First-principles data

compound; symmetry; case; theory; remark; calculated band gap [eV]
ScInO; R-3m; -; r2SCAN meta-GGA; -; 0.00
CaZnSiO4·H2O; Cc; -; HSE06 hybrid DFT; -; 5.60
BaCa2(AsO4)2; R-3; -; HSE06 hybrid DFT; -; 5.99
Ag2ZnZrSe4; I-4; NM calculation; r2SCANh; -; 2.20
Er2Ti2O7; Fd-3m; -; HSE06 hybrid DFT; 4f levels left out; 4.48
SrIn2S4; Pnma; -; HSE06 hybrid DFT; -; 2.39
ZrVO4; P2/c; -; HSE06 hybrid DFT; -; 2.93
Sr2Zn3(PO4)2(TeO3)2; P21/c; -; r2SCAN+rVV10; -; 4.36